Calculated properties

## tetragonal Al2 Ni1 Pt1 [#123], uniaxial strain ε = +1.6% along [001]
r2SCAN results
softest optical mode frequency at q = 0 (negative if unstable): 102.1 1/cm

## SrAu5 [P6/mmm], on the lattice of SrPt5
HSE06 results
softest optical mode frequency at q = 0 (negative if unstable): 31.66 1/cm

## NOIF4 [I4cm], at 3 GPa
HSE06+D3 results
softest optical mode frequency at q = 0 (negative if unstable): 66.16 1/cm

## tetragonal Cu2 Mg1 S4 Si1 [#121]
r2SCAN results
softest optical mode frequency at q = 0 (negative if unstable): 86.67 1/cm
⟨ε$_∞$⟩: 6.057
polarization-averaged long-wavelength refractive index: 2.461
extraordinary minus ordinary refractive index: 0.089

## orthorhombic Al2 In2 N1 P3 [#25]
PBEsol results
softest optical mode frequency at q = 0 (negative if unstable): 56.06 1/cm
lattice thermal conductivity at 300 K, averaged over x, y and z: 16.63 W/mK
lattice thermal conductivity (κ$_{xx}$ + κ$_{yy}$ + κ$_{zz}$)/3 at 300 K with one isotope per element: 16.66 W/mK

## monoclinic Cu2SiS3 [Cc]
r2SCAN results
softest optical mode frequency at q = 0 (negative if unstable): 70.13 1/cm

## moncheite (platinum ditelluride), (0001) biaxial strain, ε = -2.4%
PBEsol results
remark: doubtful: it relaxed to a cell whose proportions differ from the given one's by over 8%
softest optical mode frequency at q = 0 (negative if unstable): 109.1 1/cm

## triclinic ordered CuAlSTe$_{0.5}$Se$_{0.5}$ [#1]
r2SCAN results
softest optical mode frequency at q = 0 (negative if unstable): 70.94 1/cm
⟨ε$_∞$⟩: 6.980
polarization-averaged long-wavelength refractive index: 2.642